Computed values

compound, case, method, remark, proportion of sites with a stable charge of +1 [%], proportion of sites with a stable charge of -1 [%]
O vacancy capturing one H in amorphous In-W-O (In:W = 5:1), "n = 12 electron-trap sites, EF = E_CBM", HISS, "a learned potential made the glass; not checked against measurements; single trapped electrons weren't searched, and may be lower in hybrids", 75, 25
"single hydrogen atom at an oxygen vacancy site in amorphous In-W-Zn oxide, cation ratio In:W:Zn = 3:1:2", "n = 12 electron-trap sites, EF = E_CBM", HSE06, "a learned potential made the glass; not checked against measurements; single trapped electrons weren't searched, and may be lower in hybrids", 58, 42